DFT results

formula & space group & case & observed & theory & result \\
\hline
orthorhombic HfPdSi & Pnma & point defect W_Hf, 6.25% W & - & r2SCAN & lattice constant a 6.541 Å; lattice constant b 3.866 Å; lattice constant c 7.543 Å; mean distance from the doped site to its 15 nearest neighbours 2.996 Å; change in volume per atom -0.799 % \\
Cd3HgZn2S6 & P3m1 & - & - & r2SCAN & lattice constant a 4.031 Å; lattice constant c 20.00 Å \\
tetragonal CdHg2SeTe2 & I-4m2 & - & - & r2SCAN & lattice constant a 4.571 Å; lattice constant c 19.17 Å \\
orthorhombic C3Hf3NTi & Amm2 & - & - & r2SCAN & lattice constant a 3.206 Å; lattice constant b 6.403 Å; lattice constant c 9.114 Å; density 11.24 g/cm³; mean distance to the nearest neighbour 2.245 Å; mean distance from Ti to its 6 nearest neighbours 2.242 Å \\
tetragonal HgZr & P4/mmm & point defect Hf_Zr, 1 in 16 & - & r2SCAN & lattice constant a 3.152 Å; lattice constant c 4.257 Å; mean distance from the doped site to its 12 nearest neighbours 3.097 Å; change in volume per atom -0.171 % \\
rhombohedral GaN2Sc & R-3m & - & - & HSE06 & lattice constant a 3.109 Å; lattice constant c 14.85 Å; density 5.719 g/cm³; mean distance to the nearest neighbour 2.166 Å; shortest distance between two atoms 2.151 Å \\
Zr2WMoC4 & P2/m & - & - & r2SCAN & lattice constant a 5.524 Å; lattice constant b 3.188 Å; lattice constant c 5.539 Å \\
trigonal CoFe5 & P-3m1 & point defect Zn_Fe (site 2 of 5), 2.5% Zn & - & r2SCAN & lattice constant a 2.522 Å; lattice constant c 26.04 Å; mean distance from the doped site to its 12 nearest neighbours 2.559 Å; change in volume per atom 21.07 % \\
monoclinic Al8CaFe4 & C2/m & - & - & PBEsol & lattice constant a 9.973 Å; lattice constant b 8.629 Å; lattice constant c 5.001 Å \\
tetragonal NiPd2Sc3 & P4/mmm & point defect Au_Pd, 1 in 8 & - & r2SCAN & lattice constant a 3.245 Å; lattice constant c 9.825 Å; mean distance from the doped site to its 8 nearest neighbours 2.868 Å; change in volume per atom 0.876 % \\
monoclinic Ag4Ge2HgS7 & Cc & point defect I_S (site 2 of 7), 1 in 14 & - & PBEsol & lattice constant a 17.93 Å; lattice constant b 6.863 Å; lattice constant c 10.34 Å; mean distance from the doped site to its 4 nearest neighbours 2.854 Å; change in volume per atom 3.574 % \\
hexagonal AlPtTh & P-62m & - & a = 7.271 Å (Fe2P type, along a) & r2SCAN & lattice constant a 7.303 Å; lattice constant c 4.166 Å; density 11.75 g/cm³; mean distance to the nearest neighbour 2.838 Å; shortest distance between two atoms 2.678 Å \\